1. aqueous [Au(C3H2O4)2]⁻, square planar, singlet, ligand bound by 4 carboxyl O; ligand, in any protonation state: malonate: ωB97M-V/SMD//B3LYP-D4 with no outer waters Au–ligand Wiberg bond order (carboxyl O donor) 0.41